{"formula": "vanadium disilicide (VSi2)", "sg": "#180", "case": "vacancies created by randomly removing Si atoms, 5.8 per 100 lattice sites, or 9% of the Si sites, begun with parallel moments", "xc": "DFT (PBEsol)", "mean absolute local magnetic moment [μ_B]": 0.00, "maximum absolute atomic magnetic moment [μ_B]": 0.14}
{"formula": "iron disilicide (FeSi2)", "sg": "#123", "case": "randomly distributed Si_Fe substitutional defects, 6.2 per 100 lattice sites, or 19% of the Fe sites, begun with parallel moments", "xc": "DFT (PBEsol)", "remark": "a cell changed shape, which a film might not allow", "mean absolute local magnetic moment [μ_B]": 0.03, "maximum absolute atomic magnetic moment [μ_B]": 0.68}
{"formula": "CoSi2", "sg": "Fm-3m", "case": "randomly placed Co atoms on Si sites, 2.9 per 100 lattice sites, or 4% of the Si sites, begun with parallel moments", "xc": "r2SCAN on PBEsol geometries", "remark": "this functional tends to overestimate metals' moments", "mean absolute local magnetic moment [μ_B]": 0.08, "maximum absolute atomic magnetic moment [μ_B]": 1.72}
{"formula": "dicobalt silicide (Co2Si)", "sg": "#62", "case": "randomly distributed Co_Si substitutional defects, 12.0 per 100 lattice sites, or 36% of the Si sites, begun with parallel moments", "xc": "r2SCAN on PBEsol geometries", "remark": "any ferromagnetism of this host is weak, and may not be real; this functional tends to overestimate metals' moments", "mean absolute local magnetic moment [μ_B]": 1.10, "maximum absolute atomic magnetic moment [μ_B]": 2.04}